With transition-state theory on RPBE with r²SCAN+rVV10's prefactor, we obtain for a single Ru adatom on Mo(110) with In in a quarter of its top layer (remark: not checked against measurements; the added element's arrangement is assumed) a rate per path of hopping in the easiest direction (25 °C) of 1.7e-12 s⁻¹, a rate per path of hopping in the easiest direction (100 °C) of 1.1e-07 s⁻¹, a rate per path of hopping in the easiest direction (250 °C) of 0.035 s⁻¹ and a rate per path of hopping in the easiest direction (400 °C) of 40 s⁻¹. With transition-state theory on r²SCAN+rVV10, we obtain for a lone Ni ad-atom on Cu(111) (remark: this method missed its lab check on barriers; only a scale, as the barrier is under 3 kT) a rate per path of hopping in the easiest direction (25 °C) of 2.6e+11 s⁻¹, a rate per path of hopping in the easiest direction (100 °C) of 4e+11 s⁻¹, a rate per path of hopping in the easiest direction (250 °C) of 6.5e+11 s⁻¹ and a rate per path of hopping in the easiest direction (400 °C) of 8.5e+11 s⁻¹. Calculations on a single Ru adatom on the Ru_0.75Si_0.25 surface alloy on Ru(0001) (alloyed in the top layer only) with transition-state theory on PBEsol (remark: not checked against measurements; the added element's arrangement is assumed) yield a rate per path of hopping in the easiest direction (25 °C) of 2.7e-05 s⁻¹, a rate per path of hopping in the easiest direction (100 °C) of 0.074 s⁻¹, a rate per path of hopping in the easiest direction (250 °C) of 630 s⁻¹ and a rate per path of hopping in the easiest direction (400 °C) of 95000 s⁻¹. With transition-state theory on RPBE with r²SCAN+rVV10's prefactor, we obtain for a single Ru atom adsorbed on a pseudomorphic Mo bilayer on W(110) (remark: not checked against measurements; the added element's arrangement is assumed) a rate per path of hopping in the easiest direction (25 °C) of 3.4 s⁻¹, a rate per path of hopping in the easiest direction (100 °C) of 790 s⁻¹, a rate per path of hopping in the easiest direction (250 °C) of 390000 s⁻¹ and a rate per path of hopping in the easiest direction (400 °C) of 1.2e+07 s⁻¹.